First-principles data

Calculations on As6 B1 Ga3 In2 (Pmm2, no. 25) with r²SCAN yield a cell parameter a of 3.978 Å, a length of lattice vector b of 3.978 Å, a c of 17.36 Å, a ρ of 5.436 g/cm^3 and a mean distance to the closest neighbouring atom of 2.434 Å.
Calculations on Ag1 Rb1 Se1 Te2 (C2/c, no. 15) with r²SCAN yield a cell parameter a of 7.028 Å, a length of lattice vector b of 11.17 Å, a c of 8.703 Å, a ρ of 5.254 g/cm^3, a mean distance to the closest neighbouring atom of 2.882 Å and a ∠(a, c) of the conventional cell of 102.5 deg.
Calculations on Ag1 O2 Sr1 (P4/mmm, no. 123) (uniaxial strain ∥ [001]: -0.8%) with r²SCAN yield a cell parameter a of 4.201 Å, a c of 3.333 Å, a ρ of 6.422 g/cm^3, a mean distance to the closest neighbouring atom of 2.246 Å, a distance from strontium to the closest atom in its first coordination shell of 2.681 Å and a longest center-to-vertex distance in the Sr coordination polyhedron of 2.681 Å.
Calculations on La1 Mg1 Pt1 (P4/nmm, no. 129) with r²SCAN yield a cell parameter a of 4.250 Å, a c of 7.853 Å, a ρ of 8.390 g/cm^3 and a mean distance to the closest neighbouring atom of 2.938 Å.
Calculations on In2 La1 (Fd-3m, no. 227) with r²SCAN yield a cell parameter a of 8.684 Å, a ρ of 7.477 g/cm^3 and a mean distance to the closest neighbouring atom of 3.247 Å.
With HSE06, we obtain for Cd1 Mg1 P4 Si2 (I-4, no. 82) (ε_biax = +2.4% in the (001) plane) a cell parameter a of 5.836 Å, a c of 10.01 Å, a ρ of 3.085 g/cm^3, a mean distance to the closest neighbouring atom of 2.341 Å, a distance from phosphorus to the closest atom in its first coordination shell of 2.258 Å and a longest center-to-vertex distance in the P coordination polyhedron of 2.607 Å.
Calculations on ordered chalcopyrite ZnSnP2 with PBEsol yield a cell parameter a of 5.623 Å, a c of 11.29 Å, a ρ of 4.580 g/cm^3 and a mean distance to the closest neighbouring atom of 2.401 Å. In the lab, ZnSnP2 (I-42d) shows a = 5.65, c = 11.3 Å (chalcopyrite, 298 K) and a density of 4.527 g/cm³ (chalcopyrite, X-ray).
With r²SCAN, we obtain for Sc2MoAl2Ga (C2/m) a cell parameter a of 9.205 Å, a length of lattice vector b of 5.336 Å, a c of 5.333 Å, a ρ of 4.811 g/cm^3, a mean distance to the closest neighbouring atom of 2.794 Å and a ∠(a, c) of the conventional cell of 125.3 deg.